formula & case & method & remark & isotropic hyperfine parameter a for zirconium-91 [MHz] \\
\hline
monoclinic ZrO$_2$ & complex formed by Sr on the Zr site and C on the O site, charge -1, spin 1/2, on the O site with 3 Zr at a mean 2.09 Å, about C1 symmetry, nucleus: Zr with 7 O at 2.05 to 2.27 Å, 3.13 Å from the atom with the most spin & PBEsol on HSE06 geometries & the isotropic part is numerically unsure by about 3 MHz; the isotropic part lacks core polarization & -18.1 \\